First-principles data

## Sc₃HfTe₄(101̄3) slab [P3̄m1]
DFT (r2SCAN) results
workfunction: 3.50 eV

## ErZr₂TaRu₄(201) slab [P4/mmm]
DFT (r2SCAN) results
workfunction: 3.43 eV

## Ti₄VC₅(310) slab [I4/m]
DFT (r2SCAN) results
workfunction: 4.24 eV

## VPd3 [P63/mmc], (20-21) surface
DFT (r2SCAN) results
workfunction: 4.63 eV

## LiAg₃(221) slab [Pm3̄m]
DFT (r2SCAN) results
workfunction: 3.85 eV

## CaMnB4 [Pbam], (010) surface
DFT (r2SCAN) results
workfunction: 3.91 eV

## Ti₃Ru₂OsP₃(230) slab [Pnma]
r²SCAN+rVV10 results
workfunction: 4.39 eV

## YZn₃(210) slab [Pnma]
DFT (r2SCAN) results
workfunction: 3.72 eV

## C54 TiSi₂(111) slab
DFT (r2SCAN) results
workfunction: 4.52 eV
measured: TiSi2 (Fddd): work function 3.95 eV

## ScGeO(101) slab [P4/nmm]
DFT (r2SCAN) results
workfunction: 4.30 eV

## ordered Zr₀.₂₅Ti₀.₇₅(211) slab [Pmmn]
DFT (r2SCAN) results
workfunction: 3.85 eV

## Nb3S2 [I4/mmm], (001) surface
r²SCAN+rVV10 results
workfunction: 4.16 eV

## LuScTe2 [P-3m1], (10-11) surface
r²SCAN+rVV10 results
workfunction: 2.76 eV

## Sc2NS [P63/mmc], (10-12) surface
DFT (r2SCAN) results
workfunction: 3.18 eV

## MgZr₂N₃(101̄) slab [C2/m]
DFT (r2SCAN) results
workfunction: 2.18 eV

## CaInSn(112̄4) slab [P6₃/mmc]
DFT (PBEsol) results
workfunction: 3.68 eV